Calculated properties

[PBEsol] Pt3AgZn2 (P4/mmm) (remark: doubtful: two programs disagree under PBEsol): refractive index at 193 nm = 1.672
[PBEsol] cubic Fr2TeCl6 (Fm-3m, No. 225): refractive index at 193 nm = 1.435, extinction coefficient at 193 nm = 0.133, long-wavelength refractive index (mean over directions) = 1.845, birefringence (extraordinary less ordinary index) = 0.000
[r²SCAN] monoclinic PdPtCu2O4 (P2/m, No. 10), -3% [001] uniaxial strain: refractive index at 193 nm = 1.038, extinction coefficient at 193 nm = 1.159
[PBEsol] cubic Li9NTe3 (Pm-3m, No. 221): refractive index at 193 nm = 1.460, extinction coefficient at 193 nm = 2.420, long-wavelength refractive index (mean over directions) = 2.419, birefringence (extraordinary less ordinary index) = 0.000
[PBEsol] cubic Ca2YSbO6 (Fm-3m, No. 225): refractive index at 193 nm = 1.997, extinction coefficient at 193 nm = 1.664, long-wavelength refractive index (mean over directions) = 2.007, birefringence (extraordinary less ordinary index) = 0.000
[r²SCAN] hexagonal ZrRuSi (P-62m, No. 189), +3% [11-20] uniaxial strain: refractive index at 193 nm = 1.883, extinction coefficient at 193 nm = 1.825
[HSE06] antiperovskite Sr3GeO (Pnma, No. 62), under an applied pressure of 6 GPa: refractive index at 193 nm = 1.353, extinction coefficient at 193 nm = 1.365
[r²SCAN] Pd3Al (I4/mmm) (remark: doubtful: two programs disagree under PBEsol): refractive index at 193 nm = 1.477
[PBEsol] MoCl3 (Pm-3m), at 0.5 GPa: refractive index at 193 nm = 1.227